First-principles data

* Si (P21/m): DFT-r2SCAN heat of formation 0.0 eV atom⁻¹
* tetragonal Tl3Mn2Br2Cl5 (I4/mmm): r2SCAN+U+rVV10 heat of formation -1.3 eV atom⁻¹
* orthorhombic Sr3Pt3Al (Cmcm): DFT-r2SCAN heat of formation -0.9 eV atom⁻¹
* orthorhombic Mg2NiPdAs2 (Ibam): DFT-r2SCAN heat of formation -0.5 eV atom⁻¹
* triclinic Li2MgCr3(SO4)6 (P1): r2SCAN+U heat of formation -1.9 eV atom⁻¹
* trigonal CsNaIn2I8 (P-3): r2SCAN+rVV10 heat of formation -1.0 eV atom⁻¹
* orthorhombic BaFeO3 (Cmcm): r2SCAN+U heat of formation -2.1 eV atom⁻¹
* Zr3Rh (P4/mmm): DFT-r2SCAN heat of formation -0.4 eV atom⁻¹
* triclinic C10H12CdCl2CuN4O7 (P-1): r2SCAN+rVV10 heat of formation -0.6 eV atom⁻¹
* trigonal CsGaZrBr6 (P-31c): r2SCAN+rVV10 heat of formation -1.4 eV atom⁻¹
* rhombohedral FeIr2Al4 (R-3m): DFT-r2SCAN heat of formation -0.7 eV atom⁻¹
* orthorhombic Ba2RuN3 (Cmce): DFT-r2SCAN heat of formation -0.5 eV atom⁻¹
* SrSc2O4 (C2/c): DFT-r2SCAN heat of formation -3.6 eV atom⁻¹
* orthorhombic La2RuCu (Amm2): DFT-r2SCAN heat of formation -0.2 eV atom⁻¹
* CsMoF5 (C2/c): r2SCAN+U heat of formation -2.9 eV atom⁻¹
* TmPd2Si (Pnma): DFT-r2SCAN heat of formation -1.0 eV atom⁻¹